Computed values

InGaZnO₄ with an amorphous structure, O atom (bonded to 1 In, 1 Ga and 2 Zn; 3.37 Å from the defect) at an O vacancy (charge +2; the missing O was bonded to 1 In, 1 Ga and 1 Zn; nearest metals In at 2.1 Å, Zn at 2.2 Å, Ga at 2.4 Å, Zn at 2.9 Å and Zn at 3.0 Å); r²SCAN (remark: such values missed their lab check; a learned potential made the glass); ¹⁷O quadrupolar coupling constant C_Q: 1.84 MHz; asymmetry parameter η of the electric field gradient tensor: 0.18